DFT results

Q: What does r²SCAN give for a Zn atom (bonded to 4 O; to 5 O without the defect; 3.92 Å from the defect) at an O vacancy (charge 0; the missing O was bonded to 2 In, 1 Ga and 1 Zn; nearest metals In at 1.9 Å, Zn at 2.0 Å, Ga at 2.0 Å, In at 2.1 Å and Zn at 3.3 Å) in InGaZnO4 (amorphous) (remark: such values missed their lab check; a learned potential made the glass)?
A: The quadrupole coupling C_Q of ⁶⁷Zn is 42.4 MHz and the field-gradient asymmetry η is 0.18.